Computed values

Task: estimate the TM result for cubic double perovskite Ba2GdNbO6.
Answer: net magnetic moment 0.70 μB per atom

Q: What does DFT-PBEsol give for rhombohedral Ti3MnS6 [R-3, No. 148]?
A: The density of states within about 0.2 eV of the Fermi level is 0.443 states/eV per atom, the spin polarisation near the Fermi level is -22.68 % and the largest spin moment on one atom is 2.810 μB.

Q: What does DFT-r2SCAN give for triclinic RbKH2S2O6 [P1, No. 1] (uniaxially strained by +1.5% along [001])?
A: The energy relative to the unstrained cell is 0.097 meV/atom and the uniaxial stress, positive in tension is 0.388 GPa.

Q: What does PBEsol+DMFT give for orthorhombic Ta5Ru [Cmmm, No. 65]?
A: The largest lasting moment of a d shell in the paramagnet is 0.069 μB, the largest instantaneous moment of a d shell is 1.525 μB and the mass enhancement of the quasiparticles is 1.013.

Q: What does DFT-PBEsol give for monoclinic Ni5S [C2/m, No. 12]?
A: The mean distance from the Ni site to its first shell of neighbours is 2.520 Å.

Q: What does DFT-r2SCAN give for tetragonal RuNi2Pt2Pd [I4mm, No. 107] (remark: doubtful)?
A: The formation energy is 0.00 eV per atom.

Task: estimate the DFT-PBEsol result for Ca3HfMn2O9 [P-3m1] (on the lattice of Sr3HfMn2O9).
Answer: largest spin moment on one atom 2.574 μB

Q: What does DFT-r2SCAN give for Fe2Pd3Pt2Ni [Amm2]?
A: The density of states within about 0.2 eV of the Fermi level is 0.799 states/eV per atom, the spin polarisation near the Fermi level is -53.52 % and the largest spin moment on one atom is 3.208 μB.